Computed values

1. methyl alcohol adsorbed on an uncovered rhenium (0001) surface, non-dissociative adsorption, θ = 0.95 nm⁻²: RPBE shortest bond from adsorbate O to surface Re 2.44 Å